DFT results

HSE gives SbP3O9 (space group Cc) a theoretical VBM–CBM gap of 6.04 eV.
G0W0 with spin-orbit coupling predicts that As2TeS2 (space group C2/m) has a theoretical VBM–CBM gap of 1.13 eV.
HSE predicts that GeSi2O6 (space group C2/c) has a theoretical VBM–CBM gap of 6.63 eV.
r²SCAN predicts that Heusler GaTiFe2 has a theoretical VBM–CBM gap of 0.00 eV.
In experiments on Nb2O5 (amorphous), the band gap is 3.4 eV. HSE predicts that R-niobium(V) oxide has a theoretical VBM–CBM gap of 3.86 eV.
an optimally tuned hybrid predicts that Li4TiO4 (lithium orthotitanate) (space group Cmcm) has a theoretical VBM–CBM gap of 7.83 eV.
HSE predicts that Al2Ca5Si3O14 (space group C2/c) has a theoretical VBM–CBM gap of 6.59 eV.
HSE gives InCdAgSe3 (space group Cm) a theoretical VBM–CBM gap of 0.74 eV.
HSE gives HgAgTlSe3 (space group Cm) a theoretical VBM–CBM gap of 0.00 eV.
evGW0 gives SnCa2Se4 (space group Cmmm) a theoretical VBM–CBM gap of 1.82 eV.
HSE predicts that FeCuO3 (space group R-3) has a theoretical VBM–CBM gap of 1.81 eV.
HSE gives GaCa3As3 (space group Pnma) a theoretical VBM–CBM gap of 1.00 eV.
HSE predicts that Ag2CdGeTe2Se2 (space group C2) has a theoretical VBM–CBM gap of 0.80 eV.
When PbSe (Fm-3m) is measured, the band gap is 0.27 eV (cubic, 300 K). r²SCAN+rVV10 predicts that clausthalite (lead selenide) has a theoretical VBM–CBM gap of 0.57 eV.
HSE gives SrSbF5 (space group Pbcm) a theoretical VBM–CBM gap of 6.19 eV.
HSE predicts that Ag8Se (space group I4/mmm) has a theoretical VBM–CBM gap of 0.00 eV.
r²SCAN gives EuAuGa (space group Pnma) a theoretical VBM–CBM gap of 0.00 eV.
HSE gives CrPtO4 (space group I4_1md) a theoretical VBM–CBM gap of 0.15 eV.
HSE gives La3BiO6 (space group P21/m) a theoretical VBM–CBM gap of 3.82 eV.
HSE predicts that alumotantite (aluminum tantalate) has a theoretical VBM–CBM gap of 4.99 eV.
HSE gives CuV2O6 (space group P-1) a theoretical VBM–CBM gap of 3.50 eV.
HSE predicts that GaCa2GeN (space group P2_1/m) has a theoretical VBM–CBM gap of 0.00 eV.
HSE gives Ba2NH (barium nitride hydride) (space group R-3m) a theoretical VBM–CBM gap of 1.98 eV.
DD-r²SCANH with spin-orbit coupling gives Ba2Sb2O7 (space group Imma) a theoretical VBM–CBM gap of 3.94 eV.
r²SCAN+rVV10 predicts that CaSbS2I (space group C2/m) has a theoretical VBM–CBM gap of 1.44 eV.
HSE predicts that SiSe (silicon monoselenide) (space group Pnma) has a theoretical VBM–CBM gap of 0.48 eV.
Experiment gives Ba2MgSi2O7 (phase not stated) a band gap of 7.44 eV (approximate, host of Eu-doped phosphor, photoluminescence excitation). HSE gives tetragonal barium magnesium disilicate a theoretical VBM–CBM gap of 6.27 eV.
DD-RSH-CAM with spin-orbit coupling predicts that ordered ZnTe0.2Se0.8 (space group I-4m2) has a theoretical VBM–CBM gap of 2.43 eV.
r²SCAN gives BiFe2O (space group P2_1/m) a theoretical VBM–CBM gap of 0.00 eV.
r²SCAN+U+rVV10 gives SnTi3O8 (space group Cmmm) a theoretical VBM–CBM gap of 2.35 eV.
HSE gives KSi2N3 (space group Cmc21) a theoretical VBM–CBM gap of 5.06 eV.
HSE gives CuDyBaTe3 (space group Cmcm) (remark: 4f levels left out) a theoretical VBM–CBM gap of 1.20 eV.